Relaxed structures from a DFT study of Mg on Ga's site at the Ga core of the 30° Shockley partial in GaSb (F-43m)

They can include metastable forms and reference structures, such as a clean host or a free molecule. Learned potentials proposed many of the starting structures, and made any amorphous part.

The defect in the dipole's cell (Ga287MgSb288, net moment 0.1 μB), relaxed in r2SCAN:
576
Lattice="23.1983 -21.2788 1.0439 21.9976 21.2788 -0.9209 0 0 17.3492" pbc="T T T"
Sb 13.517 10.172 -0.382
Ga 31.072 11.068 -0.316
Sb 18.606 6.634 -0.191
Sb 26.128 6.624 -0.153
Ga 21.114 7.512 -0.155
Ga 28.618 7.514 -0.206
Sb 21.085 10.167 -0.177
Sb 28.588 10.163 -0.222
Ga 16.041 11.046 -0.248
Ga 23.59 11.048 -0.169
Sb 16.071 13.711 -0.228
Ga 18.592 14.594 -0.153
Ga 26.09 14.59 -0.169
Sb 23.705 3.084 -0.061
Ga 18.674 3.981 -0.111
Ga 26.194 3.972 -0.082
Sb 23.591 13.704 -0.14
Sb 26.119 17.245 -0.095
Sb 18.659 17.252 -0.074
Ga 21.18 18.154 -0.042
Sb 21.344 -0.45 0.084
Ga 16.464 0.449 0.072
Ga 23.833 0.433 0.068
Ga 21.497 -3.101 0.201
Sb 14.021 -0.483 0.162
Ga 14.037 -3.142 0.311
Ga 29.04 -3.114 0.292
Sb 31.682 -7.522 0.444
Ga 11.607 -6.822 0.499
Sb 11.626 -4.21 0.508
Sb 34.211 -3.906 0.466
Sb 9.077 -7.579 0.635
Ga 34.201 -6.589 0.553
Ga 6.606 -3.128 0.766
Ga 36.758 -3.034 0.904
Sb 6.649 -0.453 0.922
Ga 4.213 0.48 1.025
Sb 44.596 -0.458 1.154
Ga 42.123 0.451 1.208
Sb 36.903 -0.371 1.3
Sb 4.564 3.119 1.284
Ga 7.119 3.983 1.358
Sb 7.179 6.644 1.471
Ga 37.312 4.059 1.589
Sb 37.352 6.698 1.641
Ga 9.716 7.492 1.692
Sb 12.364 3.04 1.836
Sb 34.818 3.247 1.823
Ga 32.332 7.618 1.834
Sb 32.329 10.244 1.843
Ga 12.254 11.085 1.761
Sb 14.811 6.629 1.87
Sb 17.313 10.169 1.932
Sb 10.365 -0.672 2.004
Ga 14.867 3.971 1.964
Ga 29.935 3.992 2.029
Sb 22.373 6.625 2.025
Sb 29.876 6.647 1.957
Ga 17.328 7.51 1.962
Ga 24.873 7.506 2.016
Sb 24.84 10.159 1.997
Ga 19.826 11.05 1.99
Ga 27.336 11.042 1.956
Sb 19.842 13.708 2.017
Sb 27.329 13.692 1.982
Ga 22.351 14.595 2.039
Sb 19.945 3.09 2.082
Sb 27.454 3.091 2.094
Ga 22.444 3.972 2.098
Sb 22.404 17.252 2.119
Ga 24.91 18.151 2.102
Sb 32.488 -0.442 2.195
Ga 27.558 0.438 2.243
Ga 22.765 -17.264 2.325
Sb 25.088 -0.46 2.255
Sb 17.616 -0.448 2.301
Ga 12.736 0.437 2.276
Ga 20.105 0.443 2.258
Sb 20.262 -18.164 2.353
Sb 22.833 -14.61 2.416
Ga 25.344 -13.727 2.43
Ga 22.824 -6.644 2.444
Sb 22.761 -3.991 2.381
Ga 17.756 -3.099 2.403
Ga 25.26 -3.112 2.392
Ga 17.846 -13.701 2.479
Sb 17.85 -11.054 2.513
Sb 25.365 -11.07 2.467
Ga 20.349 -10.175 2.467
Ga 27.881 -10.194 2.518
Sb 20.324 -7.523 2.457
Sb 27.87 -7.535 2.498
Ga 15.314 -6.653 2.538
Sb 15.274 -4.002 2.488
Sb 30.34 -3.99 2.496
Ga 30.385 -6.65 2.584
Ga 10.334 -3.259 2.614
Ga 32.845 -3.064 2.558
Ga 34.789 0.722 2.629
Sb 32.94 -11.107 2.687
Ga 12.845 -10.202 2.661
Sb 12.833 -7.564 2.694
Sb 35.475 -7.514 2.75
Ga 7.822 -6.71 2.822
Sb 7.839 -4.069 2.881
Ga 38.006 -6.658 2.967
Sb 38.063 -3.993 3.039
Ga 8.104 0.454 2.985
Ga 40.611 -3.126 3.143
Sb 3.059 -0.461 3.199
Sb 40.879 -0.467 3.35
Ga 0.592 0.457 3.251
Ga 38.412 0.413 3.4
Sb 8.428 3.068 3.514
Sb 38.539 3.095 3.697
Ga 36.109 7.57 3.83
Ga 10.996 3.878 3.93
Sb 10.994 6.568 3.893
Ga 33.62 4.185 3.992
Sb 33.586 6.792 3.985
Ga 13.513 7.493 4.012
Sb 13.518 10.172 3.955
Ga 31.079 11.083 4.034
Sb 18.599 6.626 4.149
Ga 28.623 7.526 4.128
Sb 28.592 10.176 4.117
Ga 16.039 11.052 4.086
Sb 16.064 13.719 4.102
Sb 16.153 3.089 4.177
Sb 31.208 3.099 4.177
Ga 18.666 3.971 4.231
Sb 26.134 6.63 4.187
Ga 21.108 7.509 4.185
Sb 21.086 10.166 4.162
Ga 23.591 11.05 4.169
Sb 23.602 13.708 4.197
Ga 18.585 14.593 4.187
Ga 26.105 14.597 4.169
Sb 26.155 17.255 4.241
Sb 23.712 3.088 4.279
Ga 26.2 3.977 4.255
Sb 18.645 17.252 4.267
Ga 21.163 18.151 4.299
Sb 21.385 -0.451 4.424
Sb 28.809 -0.455 4.431
Ga 16.296 0.446 4.439
Ga 23.864 0.439 4.419
Ga 31.277 0.421 4.377
Sb 24 -18.16 4.484
Ga 19.024 -17.264 4.54
Ga 26.521 -17.262 4.505
Ga 21.507 -3.102 4.542
Sb 19.083 -14.608 4.626
Sb 26.596 -14.606 4.601
Ga 21.585 -13.72 4.593
Sb 21.598 -11.064 4.631
Ga 24.105 -10.183 4.632
Sb 24.086 -7.528 4.62
Ga 19.074 -6.641 4.628
Sb 19.017 -3.99 4.569
Sb 26.538 -3.998 4.58
Ga 29.042 -3.102 4.628
Sb 13.796 -0.476 4.554
Ga 29.12 -13.729 4.673
Sb 29.155 -11.065 4.699
Ga 16.604 -10.174 4.694
Sb 16.581 -7.528 4.69
Ga 26.596 -6.653 4.652
Ga 14.01 -3.121 4.652
Sb 14.118 -11.078 4.788
Ga 31.681 -10.186 4.828
Sb 31.696 -7.508 4.774
Ga 11.543 -6.639 4.848
Sb 34.245 -3.885 4.78
Ga 34.215 -6.573 4.877
Sb 11.521 -3.973 4.862
Sb 9.065 -7.555 4.983
Ga 6.666 -3.143 5.098
Ga 36.819 -3.092 5.214
Sb 6.915 -0.478 5.203
Ga 34.902 0.71 5.161
Ga 4.417 0.453 5.323
Sb 44.529 -0.459 5.512
Sb 37.199 -0.462 5.591
Ga 42.063 0.456 5.564
Sb 4.59 3.11 5.612
Ga 7.133 3.977 5.678
Sb 7.19 6.642 5.796
Ga 37.35 4.08 5.882
Sb 37.368 6.714 5.973
Ga 9.723 7.494 6.022
Sb 34.886 3.21 6.069
Ga 12.255 11.09 6.095
Sb 12.324 3.024 6.192
Sb 14.798 6.616 6.213
Ga 32.344 7.594 6.179
Sb 32.335 10.227 6.187
Ga 14.845 3.95 6.31
Ga 29.939 3.992 6.322
Sb 29.878 6.647 6.29
Ga 17.318 7.503 6.299
Sb 17.309 10.164 6.265
Sb 24.837 10.16 6.336
Ga 19.823 11.047 6.326
Ga 27.333 11.039 6.297
Sb 27.322 13.687 6.329
Sb 19.948 3.092 6.419
Sb 27.461 3.09 6.431
Ga 22.445 3.974 6.433
Sb 22.373 6.627 6.362
Ga 24.871 7.508 6.352
Sb 19.843 13.706 6.352
Ga 22.353 14.596 6.372
Sb 22.41 17.253 6.448
Ga 24.916 18.159 6.427
Sb 32.772 -0.37 6.465
Sb 17.639 -0.454 6.575
Sb 25.114 -0.454 6.611
Ga 20.117 0.444 6.562
Ga 27.597 0.439 6.595
Sb 20.256 -18.16 6.689
Ga 22.762 -17.26 6.664
Sb 22.77 -3.986 6.724
Ga 17.755 -3.105 6.727
Ga 25.271 -3.107 6.733
Sb 22.83 -14.605 6.752
Ga 17.862 -13.693 6.81
Ga 25.341 -13.715 6.769
Sb 25.37 -11.058 6.803
Ga 20.355 -10.169 6.807
Sb 20.328 -7.518 6.8
Sb 27.887 -7.518 6.833
Ga 22.83 -6.639 6.785
Sb 15.275 -4.009 6.807
Sb 30.377 -3.961 6.82
Ga 12.573 0.425 6.775
Sb 17.857 -11.047 6.852
Ga 27.888 -10.18 6.857
Ga 15.319 -6.659 6.861
Ga 30.407 -6.628 6.914
Ga 32.888 -3.015 6.863
Sb 32.943 -11.105 7.021
Ga 12.846 -10.213 6.954
Sb 12.836 -7.575 6.955
Sb 35.474 -7.509 7.084
Ga 10.304 -3.252 7.141
Ga 7.812 -6.714 7.176
Ga 38.008 -6.672 7.312
Sb 7.814 -4.078 7.26
Sb 38.067 -4.009 7.389
Ga 40.607 -3.126 7.492
Sb 3.104 -0.45 7.464
Ga 0.629 0.46 7.536
Ga 7.935 0.479 7.492
Sb 40.845 -0.462 7.731
Sb 10.29 -0.663 7.755
Ga 38.396 0.5 7.765
Sb 8.389 3.089 7.869
Sb 38.54 3.149 8.031
Sb 10.983 6.575 8.234
Ga 36.115 7.588 8.16
Ga 10.974 3.889 8.28
Ga 33.631 4.058 8.264
Sb 33.626 6.705 8.303
Sb 13.515 10.175 8.291
Ga 13.506 7.497 8.351
Ga 16.042 11.042 8.423
Ga 31.071 11.07 8.367
Sb 16.073 13.705 8.439
Sb 16.171 3.086 8.512
Sb 31.187 3.128 8.509
Sb 18.603 6.637 8.485
Sb 26.128 6.626 8.524
Ga 21.11 7.514 8.522
Ga 28.619 7.511 8.465
Sb 21.083 10.169 8.501
Sb 28.589 10.161 8.454
Ga 23.587 11.05 8.508
Sb 23.589 13.706 8.538
Ga 18.591 14.593 8.523
Ga 26.088 14.592 8.509
Ga 31.446 0.488 8.63
Sb 23.709 3.085 8.615
Ga 18.671 3.984 8.564
Ga 26.199 3.974 8.588
Sb 26.117 17.246 8.583
Sb 18.659 17.254 8.605
Ga 21.182 18.153 8.635
Sb 28.948 -0.447 8.74
Ga 16.457 0.45 8.748
Sb 24.007 -18.159 8.814
Ga 26.529 -17.264 8.831
Sb 14.015 -0.483 8.838
Sb 21.346 -0.449 8.764
Ga 23.836 0.434 8.753
Ga 19.043 -17.253 8.882
Sb 26.6 -14.607 8.929
Ga 21.591 -13.714 8.932
Sb 19.004 -3.984 8.907
Sb 26.565 -3.983 8.916
Ga 21.497 -3.1 8.877
Sb 19.088 -14.598 8.965
Ga 29.127 -13.739 9.004
Sb 21.607 -11.059 8.968
Sb 29.157 -11.071 9.034
Ga 16.596 -10.174 9.03
Ga 24.114 -10.176 8.971
Sb 16.567 -7.526 9.03
Sb 24.101 -7.52 8.957
Ga 19.063 -6.637 8.966
Ga 26.613 -6.641 8.987
Ga 14.035 -3.142 8.986
Ga 29.081 -3.101 8.96
Sb 14.096 -11.047 9.124
Sb 31.692 -7.51 9.112
Sb 34.222 -3.896 9.112
Ga 31.68 -10.19 9.164
Ga 11.606 -6.821 9.174
Ga 34.212 -6.586 9.219
Sb 11.624 -4.209 9.183
Sb 9.076 -7.578 9.316
Ga 6.604 -3.125 9.445
Ga 36.78 -3.13 9.552
Sb 6.646 -0.451 9.601
Ga 4.209 0.481 9.706
Sb 44.606 -0.459 9.834
Sb 37.117 -0.466 9.89
Ga 42.139 0.456 9.887
Sb 4.561 3.12 9.959
Ga 7.117 3.983 10.033
Sb 7.177 6.644 10.145
Ga 37.38 4.093 10.244
Sb 37.367 6.725 10.309
Ga 34.874 0.717 10.444
Ga 9.715 7.492 10.366
Ga 12.251 11.085 10.435
Sb 12.362 3.041 10.512
Sb 34.87 3.31 10.485
Sb 14.809 6.632 10.545
Ga 32.359 7.572 10.485
Sb 32.34 10.21 10.506
Ga 14.865 3.972 10.639
Sb 29.886 6.644 10.625
Ga 17.325 7.514 10.639
Sb 17.309 10.173 10.61
Ga 27.335 11.041 10.63
Sb 10.363 -0.671 10.681
Ga 29.937 3.991 10.691
Sb 22.371 6.627 10.699
Ga 24.87 7.508 10.69
Sb 24.838 10.161 10.672
Ga 19.823 11.052 10.666
Sb 19.838 13.711 10.696
Sb 27.328 13.691 10.657
Ga 22.347 14.597 10.717
Sb 19.944 3.092 10.755
Sb 27.462 3.087 10.76
Ga 22.442 3.974 10.769
Sb 22.4 17.254 10.799
Ga 24.907 18.152 10.78
Sb 25.144 -0.454 10.911
Sb 32.604 -0.448 10.936
Ga 20.097 0.444 10.93
Ga 27.639 0.435 10.884
Sb 20.267 -18.159 11.03
Ga 22.771 -17.26 11.001
Sb 17.611 -0.449 10.974
Ga 12.733 0.438 10.952
Sb 22.836 -14.605 11.09
Ga 25.348 -13.722 11.105
Sb 25.372 -11.064 11.141
Ga 20.357 -10.168 11.14
Sb 20.331 -7.517 11.129
Ga 22.833 -6.638 11.115
Sb 22.773 -3.985 11.052
Ga 17.753 -3.1 11.076
Ga 25.275 -3.106 11.061
Ga 17.866 -13.691 11.151
Sb 17.857 -11.046 11.186
Ga 27.888 -10.187 11.192
Sb 27.884 -7.525 11.171
Ga 15.314 -6.656 11.21
Sb 15.272 -4.005 11.162
Sb 30.374 -3.977 11.172
Ga 12.847 -10.21 11.329
Ga 30.403 -6.644 11.259
Ga 10.334 -3.258 11.29
Ga 32.908 -3.102 11.254
Sb 32.939 -11.107 11.36
Sb 12.832 -7.571 11.366
Sb 35.469 -7.513 11.427
Ga 7.821 -6.708 11.499
Ga 38.008 -6.686 11.641
Sb 7.838 -4.068 11.557
Sb 38.067 -4.027 11.716
Ga 8.103 0.455 11.662
Ga 40.601 -3.124 11.819
Sb 3.051 -0.46 11.881
Ga 0.581 0.457 11.939
Sb 40.859 -0.457 12.015
Ga 38.414 0.498 12.086
Sb 8.428 3.069 12.188
Sb 38.534 3.153 12.399
Ga 36.118 7.566 12.51
Ga 10.995 3.879 12.605
Sb 10.993 6.569 12.567
Sb 33.604 6.752 12.647
Sb 13.515 10.173 12.631
Ga 33.592 4.13 12.703
Ga 13.511 7.495 12.687
Ga 31.087 11.066 12.696
Sb 18.597 6.628 12.824
Ga 28.627 7.522 12.8
Sb 21.084 10.166 12.836
Sb 28.595 10.172 12.787
Ga 16.036 11.055 12.767
Ga 23.59 11.05 12.844
Sb 16.057 13.722 12.791
Ga 26.104 14.596 12.843
Sb 16.153 3.089 12.851
Sb 23.713 3.087 12.946
Sb 31.176 3.111 12.869
Ga 18.666 3.972 12.904
Ga 26.201 3.975 12.923
Sb 26.137 6.628 12.856
Ga 21.106 7.51 12.859
Sb 23.601 13.708 12.872
Ga 18.578 14.599 12.864
Sb 18.633 17.26 12.949
Sb 26.155 17.255 12.916
Ga 21.154 18.154 12.978
Sb 21.393 -0.451 13.082
Sb 28.859 -0.46 13.092
Ga 16.294 0.446 13.113
Ga 23.876 0.437 13.064
Ga 31.331 0.46 13.114
Sb 23.997 -18.161 13.163
Ga 19.038 -17.254 13.222
Ga 26.518 -17.263 13.181
Sb 19.018 -3.99 13.24
Ga 21.509 -3.102 13.211
Sb 13.795 -0.478 13.229
Sb 19.088 -14.598 13.305
Sb 26.593 -14.608 13.277
Ga 21.59 -13.715 13.268
Ga 29.118 -13.733 13.348
Sb 21.601 -11.059 13.305
Ga 24.108 -10.181 13.306
Sb 24.089 -7.525 13.293
Ga 26.6 -6.653 13.324
Ga 19.075 -6.641 13.3
Sb 26.546 -3.995 13.251
Ga 14.01 -3.124 13.326
Ga 29.057 -3.115 13.304
Sb 29.152 -11.07 13.375
Ga 16.605 -10.177 13.368
Sb 16.581 -7.53 13.363
Sb 14.116 -11.08 13.46
Ga 31.679 -10.194 13.503
Sb 31.69 -7.518 13.456
Ga 11.544 -6.645 13.521
Sb 11.522 -3.977 13.535
Sb 34.245 -3.903 13.499
Sb 9.069 -7.568 13.65
Ga 34.21 -6.588 13.566
Ga 6.666 -3.141 13.773
Ga 36.836 -3.129 13.894
Sb 6.915 -0.477 13.879
Ga 4.416 0.453 13.999
Sb 37.194 -0.507 14.176
Sb 44.495 -0.455 14.194
Ga 42.013 0.453 14.262
Sb 4.59 3.109 14.287
Ga 7.132 3.976 14.353
Sb 7.189 6.64 14.471
Ga 37.344 4.133 14.606
Sb 37.381 6.755 14.664
Ga 9.722 7.492 14.698
Sb 34.865 3.347 14.832
Ga 12.253 11.084 14.774
Sb 12.325 3.023 14.866
Sb 14.799 6.616 14.887
Ga 32.352 7.576 14.851
Sb 17.308 10.165 14.943
Sb 32.338 10.213 14.851
Mg 34.916 0.66 14.998
Ga 14.847 3.95 14.985
Ga 29.919 4 15.036
Sb 22.375 6.625 15.033
Sb 29.877 6.65 14.965
Ga 17.318 7.504 14.976
Ga 24.874 7.505 15.024
Sb 24.839 10.157 15.008
Ga 19.822 11.048 15
Ga 27.335 11.036 14.968
Sb 19.841 13.708 15.025
Sb 27.324 13.685 15
Ga 22.352 14.596 15.046
Sb 19.95 3.09 15.09
Sb 27.447 3.088 15.102
Ga 22.447 3.972 15.104
Sb 22.408 17.254 15.121
Ga 24.915 18.159 15.101
Sb 17.644 -0.454 15.244
Ga 20.124 0.442 15.226
Ga 27.579 0.434 15.24
Ga 22.754 -17.266 15.343
Sb 25.1 -0.459 15.261
Sb 32.516 -0.498 15.315
Sb 20.245 -18.165 15.376
Sb 22.822 -14.612 15.43
Ga 25.333 -13.726 15.445
Sb 22.767 -3.987 15.394
Ga 17.756 -3.105 15.399
Ga 25.267 -3.11 15.401
Ga 17.874 -13.673 15.493
Sb 25.358 -11.072 15.479
Sb 17.862 -11.032 15.53
Ga 20.36 -10.162 15.482
Ga 27.874 -10.203 15.533
Sb 20.329 -7.513 15.473
Sb 27.86 -7.548 15.51
Ga 15.32 -6.661 15.535
Ga 22.83 -6.639 15.457
Sb 15.276 -4.01 15.481
Sb 30.326 -4.025 15.51
Ga 12.576 0.425 15.45
Ga 12.846 -10.217 15.631
Sb 12.837 -7.578 15.629
Ga 30.374 -6.677 15.598
Ga 32.826 -3.117 15.587
Sb 32.94 -11.109 15.698
Sb 35.468 -7.516 15.771
Ga 7.816 -6.72 15.843
Ga 10.306 -3.254 15.814
Sb 7.816 -4.082 15.93
Ga 37.996 -6.662 16.004
Sb 38.043 -3.998 16.103
Sb 3.097 -0.451 16.135
Ga 40.584 -3.121 16.174
Ga 0.62 0.457 16.208
Ga 7.939 0.48 16.165
Sb 10.293 -0.664 16.427
Sb 40.77 -0.456 16.433
Ga 38.281 0.46 16.47
Sb 8.391 3.089 16.543
Sb 38.511 3.128 16.727
Sb 10.984 6.575 16.909
Ga 36.1 7.593 16.856
Ga 10.976 3.889 16.954
Ga 33.601 4.122 17.015
Sb 33.595 6.751 17.02
Ga 13.507 7.495 17.026
Sb 16.174 3.085 17.186
Sb 31.169 3.119 17.197
Sb 28.793 -0.464 17.443
Ga 31.237 0.463 17.378
Sb 24.005 -18.162 17.49
Ga 26.527 -17.267 17.506
Ga 19.015 -17.265 17.565
Sb 19.078 -14.607 17.646
Sb 26.596 -14.612 17.604
Ga 21.58 -13.723 17.61
Sb 21.598 -11.067 17.645
Ga 24.104 -10.187 17.647
Sb 24.085 -7.531 17.633
Ga 19.062 -6.636 17.641
Sb 19.003 -3.984 17.581
Sb 26.534 -4.001 17.593
Ga 29.124 -13.744 17.679
Sb 29.152 -11.079 17.71
Ga 16.594 -10.171 17.71
Sb 16.567 -7.523 17.706
Ga 26.594 -6.657 17.665
Sb 14.093 -11.042 17.806
Ga 31.676 -10.198 17.842
